When a sheet of W2Mo2S5Se3 (Cm) (1 layer) is calculated with PET-MAD-S 1.6+D3(BJ) (machine-learned potential), the energy of cleavage is 0.5 J m-2.
When a two-dimensional (2D) nanosheet of TaHfSe4 (#10) (2-layer stack) is calculated with PBE+D3(BJ), the energy of cleavage is 0.5 J m-2.
We ran rVV10 on a two-dimensional (2D) nanosheet of SnCuO2 (#99) (3-layer stack) (remark: doubtful) and found that its energy of cleavage is 0.4 J m-2.
We ran rev-vdW-DF2 on a two-dimensional (2D) nanosheet of CuSb4AlTe8 (#12) (2-layer stack) and found that its energy of cleavage is 0.4 J m-2.
We ran PBE+D3(BJ) on a two-dimensional (2D) nanosheet of ordered AsSbSe1.5Te1.5 (#8) (2-layer stack) and found that its energy of cleavage is 0.6 J m-2.
When a two-dimensional (2D) nanosheet of ordered SnS0.25Se0.5Te0.25 (#6) (1L) is calculated with rev-vdW-DF2, the energy of cleavage is 0.5 J m-2.
We ran LDA on a two-dimensional (2D) nanosheet of 1T-HfSe2 (1L) and found that its energy of cleavage is 0.2 J m-2.
We ran PBE+D3(BJ) on a sheet of HfZr2SnS8 (Cm) (1 layer) and found that its energy of cleavage is 0.4 J m-2.